1. bare Si(001)-2×1, band of the Si-H stretch of SiH bonded to Ge and two Si (one mode per cell) at the reacting site after the step SiHCl3(g) → SiCl3* + H* (at the two atoms of one dimer (bare Si and bare Ge)), 2.4 nm² cell: r2SCAN+rVV10 (remark: the product may have lower forms) harmonic vibrational frequency 2170 cm-1, anharmonic wavenumber estimated from a Morse potential 2090 cm-1, harmonic frequency with H replaced by D 1561 cm-1
2. ZnSe, pair made of Al at the Zn position and In at the Zn position (Al_{Zn}–In_{Zn}), charge 0, Cs symmetry, local vibrational mode: the 2nd highest of 3: r2SCAN harmonic frequency 326 cm-1, harmonic vibrational frequency (64-site supercell, single k-point) 330 cm-1
3. hydroxylated α-cristobalite SiO2(101) (single silanols, 4.9 OH/nm²), band of the O-H stretch of OH bonded to Hf and Si (one mode per cell) at the reacting site after the step O-HfCl3* + O → O-HfOCl2* + Cl (earlier: HfCl4 binds at O-H and loses Cl as HCl), 1.6 nm² cell: PBEsol (remark: such values missed their lab check in r2SCAN+rVV10; the product may have lower forms) harmonic vibrational frequency 3560 cm-1
4. β-Si3N4(0001) surface terminated with 6.0 NH2 and 6.0 NH per nm², band of the rock of NH2 bonded to Si (mixed with the bend of CH bonded to two C and Ru; 2 modes per cell) at the reacting site after the step N-H* + Ru(EtCp)(dmpd) → N-Ru(EtCp)* + Hdmpd (dmpd = 2,4-dimethylpentadienyl), 1.5 nm² cell: r2SCAN+rVV10 (remark: such values missed their lab check in r2SCAN+rVV10; the product may have lower forms) intensity-weighted mean harmonic frequency 907 cm-1, harmonic frequency with H replaced by D 717 cm-1
5. zinc-blende InP (F-43m), N on P's site next to S on P's site, charge +1, Cs symmetry, local vibrational mode: the highest of 3, mainly a stretch of In-N: HSE06 at r2SCAN's lattice harmonic vibrational frequency (64-site supercell, single k-point) 473 cm-1
6. 2H-MoS2 (P63/mmc), pair made of N at the S position and Re at the Mo position (N_{S}–Re_{Mo}), 2H polytype, at the measured lattice, charge 0, Cs symmetry, local vibrational mode: the 4th highest of 4, mostly of atoms other than the defect's N, in a phonon gap: r2SCAN (remark: its lab check passed, but had no case like this) harmonic frequency 248 cm-1
7. monoclinic ZrO2 (P21/c), Nb on Zr's site next to Si on Zr's site, charge 0, C1 symmetry, local vibrational mode: the highest of 2, mainly a stretch of O-Si: PBEsol at r2SCAN's lattice (remark: its lab check passed, but had no case like this) harmonic frequency 908 cm-1
8. bare Mo(110), band of the antisymmetric Si-C stretch of CH3 bonded to Mo and Si (one mode per cell) at the reacting site after the step SiHMe3 → SiMe3* + H*, 1.1 nm² cell: rev-vdW-DF2 (remark: such values missed their lab check in r2SCAN+rVV10; the product may have lower forms) harmonic vibrational frequency 627 cm-1